Computed values

Crystal & Space group & Case & Theory & Result \\
\hline
ScRh$_{2}$In & Fm$\bar{3}$m & spin-orbit: if heavy & r2SCAN & r2SCAN square-wire resistivity ρ (w = 8 nm, T = 300 K, any SOC correction included) 59.8 μΩ cm \\
TlBiSe2 & R-3m & - & HSE06 with spin-orbit coupling & energy gap E$_{g}$ from HSE06 with spin-orbit interaction 0.15 eV; E$_{inv}$ (HSE06, negative for inverted bands) -0.15 eV \\
β-bismuth niobate & - & - & r2SCAN & bulk modulus 88 GPa \\
AlSi$_{2}$P & R3m & - & r2SCAN & r2SCAN high-frequency relative permittivity 9.84 \\
Cs$_{2}$NaAs$_{3}$O$_{9}$ & P2$_{1}$/c & - & DD-r2SCANH with spin-orbit coupling & smallest vertical gap relative to the band gap E$_{g}$, both from DD-r2SCANH 0.00 eV \\
Li$_{5}$Al$_{10}$Nb$_{3}$V$_{2}$N$_{20}$ & P2$_{1}$ & - & SCAN & cell volume per atom 11.0 A^3/atom \\
Heusler Cu$_{2}$ZrIn & - & - & r2SCAN+rVV10 & volumetric mass density 8.60 g/cm3; formation energy ΔE$_{cp}$ relative to the most competing phases -31 meV atom⁻¹; E$_{coh}$ per atom 4.51 eV/atom; DOS at the Fermi level 0.31 per eV per atom \\
copper(I) sulfide(103) surface & P4$_{3}$2$_{1}$2 & - & r2SCAN & γ$_{surf}$ 0.46 J m⁻² \\
Ba$_{6}$SrNi$_{2}$O$_{9}$ & I4mm & - & r2SCAN+U & cell volume per atom 18.2 A^3/atom \\
FeCo2Ni3Pt3 & C2 & (131) surface & r2SCAN & γ$_{surf}$ 1.91 J m⁻² \\
CaInO$_{2}$ & P4/mmm & - & r2SCAN & cell volume per atom 14.3 A^3/atom \\
Ac2Hf2O5S2 & I4/mmm & - & r2SCAN & cell volume per atom 18.7 A^3/atom \\
Cu$_{2}$Nb$_{4}$O$_{11}$ & P2$_{1}$ & - & r2SCAN+U & bulk modulus 153 GPa \\
mercuric chloride(011) surface & Pnnm & - & r2SCAN & E$_{vac}$ − E$_{VBM}$ 8.01 eV \\
AlCrV$_{2}$O$_{8}$ & P$\bar{1}$ & - & r2SCAN+U & cell volume per atom 10.9 A^3/atom \\
ScMgPt$_{2}$ & P4/mmm & - & r2SCAN+rVV10 & volumetric mass density 11.61 g/cm3; formation energy ΔE$_{cp}$ relative to the most competing phases -18 meV atom⁻¹; E$_{coh}$ per atom 5.68 eV/atom; DOS at the Fermi level 0.32 per eV per atom \\